| Formula | Space group | Functional | Result | experiment |
|---|---|---|---|---|
| Ga2InSb3 (gallium indium antimonide) | P3m1 | GGA-PBEsol | elastic stiffness coefficient c44 23.60 GPa; ν_H 0.274; empirically predicted hardness H_V 3.943 GPa; polycrystalline longitudinal elastic wave velocity v_l 3.859 km/s; transverse elastic wave velocity in the polycrystal 2.153 km/s; θ_D^el 228.6 K | - |
| Sc4YN5 (scandium yttrium nitride) | R-3m | MACE-MPA-0 (machine-learned potential) | elastic stiffness coefficient c44 147.3 GPa; ν_H 0.175; polycrystalline longitudinal elastic wave velocity v_l 9.091 km/s; transverse elastic wave velocity in the polycrystal 5.703 km/s; θ_D^el 812.4 K | - |
| 1T-SnSe2 | - | DFT-LDA | elastic stiffness coefficient c44 12.58 GPa; ν_H 0.289 | - |
| HfZrSnO6 | P3m1 | SevenNet-0 (machine-learned potential) | elastic stiffness coefficient c44 141.0 GPa; ν_H 0.321; polycrystalline longitudinal elastic wave velocity v_l 6.409 km/s; transverse elastic wave velocity in the polycrystal 3.289 km/s; θ_D^el 488.5 K | - |
| Ge3S2Se | P-3m1 | r²SCAN | elastic stiffness coefficient c44 69.10 GPa; ν_H 0.192; polycrystalline longitudinal elastic wave velocity v_l 5.244 km/s; transverse elastic wave velocity in the polycrystal 3.239 km/s; θ_D^el 388.8 K | - |
| MoSn3S8 (molybdenum tin sulfide) | R-3m | PET-MAD-S 1.6 (machine-learned potential) | elastic stiffness coefficient c44 25.84 GPa | - |
| B2 YMg | Pm-3m | GGA-PBE | elastic stiffness coefficient c44 37.54 GPa; ν_H 0.290 | C44 39 GPa |
| In3PSb2 | I-4m2 | GGA-PBE | elastic stiffness coefficient c44 27.56 GPa; ν_H 0.281; empirically predicted hardness H_V 3.284 GPa; polycrystalline longitudinal elastic wave velocity v_l 3.704 km/s; transverse elastic wave velocity in the polycrystal 2.045 km/s; θ_D^el 211.6 K | - |